Ba2Sr2HfSnS8 (Pm)
functional: MACE-MPA-0+D3(BJ) (machine-learned potential)
remark: doubtful: the cell and its end members may not have kept one structure
enthalpy of mixing ΔH_mix from the P21/m end members BaSrSnS4 and BaSrHfS4: 2.361 meV atom⁻¹

LaPb (I41/amd), (001) surface, 22.1 Å film
functional: hybrid DFT (HSE06)
calculated energy gap: 0.0 eV